Simulation summary

| Compound | Space group | Case | Theory | Nearest Ar–Si separation [Å] | Nearest Ar–Mo separation [Å] | Ar offset from the nearest ideal Si position [Å] | Jump length of Ar [Å] |
|---|---|---|---|---|---|---|---|
| Mo3Si | Pm-3n | Ar migration by the interstitial mechanism, at the highest saddle for diffusion in three dimensions, Ar next to 1 Si and 4 Mo | r2SCAN | 2.18 | 2.20 | 1.51 | 1.28 |